Simulation summary

- LaAlO3 (Imma), +3.6% biaxial strain in the (001) plane: DFT-r2SCAN longest distance from O to its first shell of neighbours 1.972 Å, strain normal to the (001) plane -1.698 %
- GeSiO4 (Cc), +1% biaxial strain in the (100) plane: DFT-r2SCAN longest distance from O to its first shell of neighbours 1.742 Å
- NaHSeO4 (P21/c), +1.2% uniaxial strain along [001]: DFT-r2SCAN longest distance from O to its first shell of neighbours 1.648 Å, mean transverse strain -0.346 %
- Bi2RuFeO6 (Pmm2, no. 25), under biaxial strain of +0.5% in the (100) plane: rev-vdW-DF2 (remark: doubtful) longest distance from O to its first shell of neighbours 2.266 Å, strain normal to the (100) plane -0.442 %
- CaVAsO6 (Cm), -0.5% biaxial strain in the (001) plane: DFT-r2SCAN longest distance from O to its first shell of neighbours 1.961 Å
- CoZnO2 (Cm, no. 8), under biaxial strain of -3% in the (001) plane: DFT-PBEsol longest distance from O to its first shell of neighbours 1.976 Å, strain normal to the (001) plane 4.609 %
- Ta2O5 (Cmmm), +1.6% uniaxial strain along [100]: DFT-r2SCAN longest distance from O to its first shell of neighbours 2.190 Å, mean transverse strain -0.446 %
- SiCO4 (P21, no. 4), under biaxial strain of -2.4% in the (001) plane: DFT-PBEsol longest distance from O to its first shell of neighbours 1.639 Å, strain normal to the (001) plane 1.331 %
- PZT 50/50 (Pmm2, no. 25): DFT-PBEsol longest distance from O to its first shell of neighbours 2.101 Å
- Ba3SrO2I4 (Cm, no. 8), -1.2% uniaxial deformation along [010]: DFT-PBE longest distance from O to its first shell of neighbours 2.555 Å, mean transverse strain 0.455 %
- baddeleyite-type titanium dioxide, under biaxial strain of +1.6% in the (001) plane: DFT-PBEsol longest distance from O to its first shell of neighbours 2.234 Å, strain normal to the (001) plane -1.144 %
- monoclinic barium bismuthate (C2/m, no. 12), under biaxial strain of +1% in the (100) plane: DFT-PBE longest distance from O to its first shell of neighbours 2.337 Å, strain normal to the (100) plane -0.668 %
- theta-alumina, +0.8% uniaxial deformation along [010]: DFT (LDA) longest distance from O to its first shell of neighbours 1.991 Å, mean transverse strain -0.178 %
- MoTeO6 (Pmn21): rev-vdW-DF2 longest distance from O to its first shell of neighbours 2.002 Å
- Mg3Zn5O8 (Pm, no. 6), +2% uniaxial deformation along [001]: DFT (LDA) longest distance from O to its first shell of neighbours 1.975 Å, mean transverse strain -0.724 %
- Sr2HfSnO6 (I4/m, no. 87), +2% uniaxial deformation along [110]: DFT (LDA) (remark: doubtful) longest distance from O to its first shell of neighbours 2.078 Å
- HfSnO4 (Cmmm, no. 65), under biaxial strain of +2% in the (001) plane: DFT-PBE longest distance from O to its first shell of neighbours 2.144 Å, strain normal to the (001) plane -1.146 %
- WTi2VO8 (Pmmm, no. 47): DFT-PBE longest distance from O to its first shell of neighbours 2.026 Å
- HfTi3O8 (P2, no. 3), -1% uniaxial deformation along [001]: DFT-PBEsol longest distance from O to its first shell of neighbours 2.162 Å, mean transverse strain 0.323 %
- CdZn5O6 (Cm), +1.2% biaxial strain in the (100) plane: DFT (LDA) longest distance from O to its first shell of neighbours 2.160 Å, strain normal to the (100) plane -1.160 %
- W2TeO9 (Cmmm, no. 65): DFT-PBEsol longest distance from O to its first shell of neighbours 1.914 Å
- wolframite-type scandium tantalate (P2/c, no. 13), under biaxial strain of +0.8% in the (100) plane: DFT-PBEsol longest distance from O to its first shell of neighbours 2.162 Å, strain normal to the (100) plane -0.887 %
- BaBiO2Cl (Cmcm, no. 63), under biaxial strain of -1% in the (001) plane: DFT (LDA) longest distance from O to its first shell of neighbours 2.175 Å, strain normal to the (001) plane 0.457 %
- SiO2 (C2221): DFT-r2SCAN longest distance from O to its first shell of neighbours 1.614 Å
- CrPdOSe (Pm, no. 6), +1.5% uniaxial deformation along [100]: DFT (LDA) longest distance from O to its first shell of neighbours 2.029 Å, mean transverse strain -0.320 %
- TiV3O8 (P2/m), at 10 GPa: DFT-r2SCAN longest distance from O to its first shell of neighbours 1.964 Å, change in volume -3.756 %
- WTiO4 (Cmmm, no. 65), +3% uniaxial deformation along [010]: DFT-PBE longest distance from O to its first shell of neighbours 2.093 Å, mean transverse strain -0.455 %
- HfGe2TiO8 (Pmm2): PBE+D3(BJ) longest distance from O to its first shell of neighbours 2.249 Å
- HfZr3O8 (C2/m, no. 12), -4.5% uniaxial deformation along [010]: DFT-PBEsol longest distance from O to its first shell of neighbours 2.112 Å, mean transverse strain 1.533 %
- AlOCl (Pmmn), +2% uniaxial strain along [100]: PBE+D3(BJ) longest distance from O to its first shell of neighbours 2.019 Å, mean transverse strain -0.486 %
- BaSrZr2O6 (Amm2), -1.5% biaxial strain in the (010) plane: DFT-PBE longest distance from O to its first shell of neighbours 2.114 Å, strain normal to the (010) plane 1.030 %
- SnGeSi2O8 (C2, no. 5), +1% uniaxial deformation along [100]: DFT-PBE longest distance from O to its first shell of neighbours 1.771 Å, mean transverse strain -0.159 %